DFT results

According to PBEsol, La$_{2}$YTaO$_{7}$ in #65 has a formation energy of -3.40 eV per atom.

According to r2SCAN, Ca2HgB2O6 in R-3m has an electron effective mass of 0.36 electron masses.

According to GFN1-xTB (tight binding), In2GaAlP4 in Cm (-2% biaxial strain in the (001) plane) has an energy relative to the unstrained cell of 6.774 meV/atom and a mean in-plane stress, positive in tension of -2.324 GPa.

At the r2SCAN level, NbMoRh$_{6}$ in #187 shows a density of states within about 0.2 eV of the Fermi level of 0.690 states/eV per atom.

According to PBEsol, AuCu3-type YIn$_{3}$ (remark: doubtful) has a density of states within about 0.2 eV of the Fermi level of 0.477 states/eV per atom and a mean Fermi velocity of 6.402 10⁵ m/s.

At the MS2 level, Ti$_{3}$ScN in #221 (external pressure of 1.5 GPa) shows a density of states within about 0.2 eV of the Fermi level of 1.097 states/eV per atom.

At the PBEsol level, ReMnPt$_{4}$Ga$_{2}$ in #166 (external pressure of 1.5 GPa) (remark: doubtful: the cell may not be fully relaxed) shows a largest spin moment on one atom of 3.598 μB.

According to r2SCAN+SOC, AuGa$_{3}$ in #223 has a volume of 17.5 Å³ per atom.